DFT results

Within GGA-PBE, a cadmium atom occupying a germanium lattice site (Cd_Ge) in Ni2Ge (P63/mmc) (Cd doping level: 8.33%) is found to have an a of 4.053 Å, a cell parameter along the c axis of 5.102 Å, a ⟨d_NN⟩ (dopant site, 11-fold coordination) of 2.641 Å and an atomic volume change ΔΩ/Ω_0 of 1.443 %.

Cd2ZnTe3 (I-4m2) was studied in GGA-PBE, where its a equals 4.571 Å, its cell parameter along the c axis equals 19.48 Å, its D_calc equals 5.491 g/cm3, its average distance from each atom to its closest neighbor equals 2.780 Å and its smallest interatomic separation equals 2.711 Å.

Within r²SCAN, Ga3As2Sb (P3m1) is found to have an a of 4.123 Å and a cell parameter along the c axis of 20.21 Å.

Ge3N4 (I-43d) was studied in GGA-PBEsol, where its a equals 6.837 Å.

A manganese atom occupying a ruthenium lattice site (Mn_Ru) in Ru2CoNiAl4 (R-3m) (1 out of 8) was studied in GGA-PBEsol, where its a equals 4.109 Å, its cell parameter along the c axis equals 20.11 Å, its ⟨d_NN⟩ (dopant site, 8-fold coordination) equals 2.480 Å and its atomic volume change ΔΩ/Ω_0 equals -0.666 %.

Within GGA-PBEsol, a zinc atom occupying a cobalt lattice site (Zn_Co) (next to 8 Co and 4 Mn) in MnCo6Pt (P4/mmm) (Zn doping level: 4.17%) is found to have an a of 3.553 Å, a cell parameter along the c axis of 7.079 Å, a ⟨d_NN⟩ (dopant site, 12-fold coordination) of 2.531 Å and an atomic volume change ΔΩ/Ω_0 of 2.188 %.

B2 PdCu (Pm-3m) was studied in GGA-PBE, where its a equals 3.015 Å, its D_calc equals 10.29 g/cm3, its average distance from each atom to its closest neighbor equals 2.611 Å and its smallest interatomic separation equals 2.611 Å. In experiments on it, a = 2.995 Å (CsCl type (B2)).

A germanium atom occupying a silicon lattice site (Ge_Si) in PdSi (P213) (1 out of 16) was studied in r²SCAN, where its a equals 4.857 Å, its ⟨d_NN⟩ (dopant site, 13-fold coordination) equals 2.842 Å and its atomic volume change ΔΩ/Ω_0 equals 0.751 %.

Within GGA-PBEsol, a (110) surface slab of MgAg2La (approximately 10 Å thick, indexed in the unit cell of the ordered structure) is found to have an a of 5.046 Å, a cell parameter along the b axis of 7.136 Å, an average distance from each atom to its closest neighbor of 2.901 Å and a z_max − z_min of the atomic positions of 8.140 Å.

Within GGA-PBEsol, cubic EuCl2 is found to have an a of 6.822 Å, a D_calc of 4.662 g/cm3, an average distance from each atom to its closest neighbor of 2.954 Å and a mean separation ⟨d⟩ between chlorine and its 4 closest neighbors of 2.954 Å. In experiments on it, a = 6.969 Å (CaF2 type, metastable precipitates in NaCl crystal, X-ray diffraction). In experiments on EuCl2 (PbCl2 type, Pnma), the density is 4.9 g/cm³ (298 K, X-ray diffraction).

Within GGA-PBEsol, CaCN2 (C2/m) (with -0.5% equibiaxial strain applied parallel to (0001)) is found to have an a of 6.312 Å, a cell parameter along the b axis of 3.645 Å and a cell parameter along the c axis of 5.369 Å.

NbWO4 (P-421m) was studied in r²SCAN, where its a equals 4.933 Å, its cell parameter along the c axis equals 5.692 Å, its D_calc equals 8.171 g/cm3, its average distance from each atom to its closest neighbor equals 2.000 Å and its mean separation ⟨d⟩ between niobium and its 6 closest neighbors equals 2.080 Å.